Calculated properties

crystal & space group & system & theory & remark & result \\
\hline
4H-silicon carbide & P6₃mc & B substitutional on C paired with F in an interstitial position, 4H polytype, charge -1, spin 1/2, on the quasi-cubic site of C, about Cs symmetry, nucleus: F with 3 Si at 1.88 to 1.93 Å and 1 B at 2.14 Å, part of the defect, 2.14 Å from the atom with the most spin & PBEsol on HSE06 geometries & this charge is never the stable one; in a test radical the isotropic part was over 25% off the all-electron value & ¹⁹F isotropic hfc constant 271 MHz; axial component b of the fluorine-19 hyperfine interaction (A∥ = a_iso + 2b) 193 MHz \\
A-lanthanum oxide & - & F substitutional on O paired with a Si substitutional on La, charge +1, spin 1/2, on the O site with 6 La at a mean 2.73 Å, about C1 symmetry, nucleus: F with 5 La at 2.55 to 2.89 Å, part of the defect, 2.73 Å from the atom with the most spin & DFT-HSE06 & this charge is never the stable one; the cell is far too small for this state; in a test radical the isotropic part was over 25% off the all-electron value & ¹⁹F isotropic hfc constant 2.35 MHz; axial component b of the fluorine-19 hyperfine interaction (A∥ = a_iso + 2b) -0.43 MHz \\
monoclinic HfO2 & P21/c & F on O's site next to S on O's site, charge 0, spin 1/2, on the O site with 3 Hf at a mean 2.08 Å and the O site with 3 Hf at a mean 2.08 Å, about C1 symmetry, nucleus: F with 3 Hf at 2.14 to 2.30 Å, part of the defect, 2.3 Å from the atom with the most spin & DD-PBE0 on HSE06 geometries & this charge is never the stable one & ¹⁹F isotropic hfc constant 68.4 MHz; axial component b of the fluorine-19 hyperfine interaction (A∥ = a_iso + 2b) 15.7 MHz; atomic spin population (Voronoi partitioning) 0.048 electrons \\
gallium nitride & - & F substitutional on N paired with a Mn substitutional on Ga, charge +2, spin 2, about Cs symmetry, nucleus: F with 3 Ga at 2.17 to 2.22 Å and 1 Mn at 2.29 Å, part of the defect, 2.29 Å from the atom with the most spin & r2SCAN on HSE06 geometries & in a test radical the isotropic part was over 25% off the all-electron value & ¹⁹F isotropic hfc constant 89.7 MHz; axial component b of the fluorine-19 hyperfine interaction (A∥ = a_iso + 2b) 14.9 MHz \\
monoclinic zirconia & P2₁/c & F substitutional on O paired with a Mg substitutional on Zr, charge 0, spin 1/2, on the O site with 3 Zr at a mean 2.09 Å, about C1 symmetry, nucleus: F with 1 Mg at 2.06 Å and 2 Zr at 2.16 to 2.26 Å, part of the defect, 2.74 Å from the atom with the most spin & PBEsol on HSE06 geometries & this charge is never the stable one; in a test radical the isotropic part was over 25% off the all-electron value & ¹⁹F isotropic hfc constant 1.84 MHz; axial component b of the fluorine-19 hyperfine interaction (A∥ = a_iso + 2b) 7.04 MHz \\
zinc-blende SiGe & F-43m & B on Ge's site next to interstitial F, an ordered alloy, charge -1, spin 1/2, about Cs symmetry, nucleus: F with 1 Si at 1.65 Å, part of the defect, 2.24 Å from the atom with the most spin & DD-PBE0 on HSE06 geometries & this charge is never the stable one; probably depends on the cell's size & ¹⁹F isotropic hfc constant 350 MHz; axial component b of the fluorine-19 hyperfine interaction (A∥ = a_iso + 2b) 19.6 MHz; atomic spin population (Voronoi partitioning) 0.034 electrons \\
germanium & - & single vacancy paired with F in an interstitial position, at the measured lattice, charge -1, spin 1, about Cs symmetry, nucleus: F with 1 Ge at 1.81 Å, part of the defect, 2.73 Å from the atom with the most spin & DFT-HSE06 & the ground state is unsure; probably depends on the cell's size; in a test radical the isotropic part was over 25% off the all-electron value & ¹⁹F isotropic hfc constant 49.5 MHz; axial component b of the fluorine-19 hyperfine interaction (A∥ = a_iso + 2b) -8.85 MHz \\
zircon-type hafnium silicate & - & F substitutional on O paired with a Ti substitutional on Hf, charge -1, spin 1, about Cs symmetry, nucleus: F with 1 Si at 1.65 Å and 1 Hf at 2.24 Å, part of the defect, 2.75 Å from the atom with the most spin & r2SCAN on HSE06 geometries & in a test radical the isotropic part was over 25% off the all-electron value & ¹⁹F isotropic hfc constant 181 MHz; axial component b of the fluorine-19 hyperfine interaction (A∥ = a_iso + 2b) 11.1 MHz \\
HZO & Pc & F substitutional on O paired with a W substitutional on Hf, polar orthorhombic phase, Hf and Zr in alternate (001) planes, charge +1, spin 1, on the O site with 2 Hf and 1 Zr at a mean 2.11 Å, about C1 symmetry, nucleus: F with 1 W at 2.14 Å, 1 Hf at 2.29 Å and 1 Zr at 2.31 Å, part of the defect, 2.14 Å from the atom with the most spin & PBEsol on HSE06 geometries & in a test radical the isotropic part was over 25% off the all-electron value & ¹⁹F isotropic hfc constant 5.43 MHz; axial component b of the fluorine-19 hyperfine interaction (A∥ = a_iso + 2b) -11.7 MHz \\
θ-alumina & - & F substitutional on O paired with a F substitutional on O, charge -1, spin 1/2, on the O site with 3 Al at a mean 1.83 Å and the O site with 3 Al at a mean 1.79 Å, about C1 symmetry, nucleus: F with 3 Al at 1.96 to 2.02 Å and 1 F at 2.14 Å, part of the defect, 1.98 Å from the atom with the most spin & r2SCAN on HSE06 geometries & in a test radical the isotropic part was over 25% off the all-electron value & ¹⁹F isotropic hfc constant 181 MHz; axial component b of the fluorine-19 hyperfine interaction (A∥ = a_iso + 2b) 24.4 MHz \\